Calculated properties

[LAK] CoP (space group P63/mmc) (remark: doubtful: it includes the strain energy of another functional's geometry): formation energy = -0.2 eV/atom; vs expt.: CoP (Pnma): formation enthalpy = -35 kcal/mol (298 K)
[r²SCAN] Cd₂Zr₂P₃Cl₃ (space group C2/m), +3% uniaxial strain along [001]: theoretical band gap = 1.0 eV